monoclinic HfO2, Hf_{i} center, charge +3, spin 1/2, about C1 symmetry, nucleus: Hf with 7 O at 2.06 to 2.19 Å, 3.28 Å from the atom with the most spin
functional: DFT-HSE06
remark: hardly checked against measurements for such a metal; the orbital term is left out, and may be large; the isotropic part lacks core polarization
¹⁷⁷Hf Fermi contact hyperfine interaction: 6.18 MHz
axial part (A∥ − A_iso)/2 of the ¹⁷⁷Hf hyperfine tensor: 0.20 MHz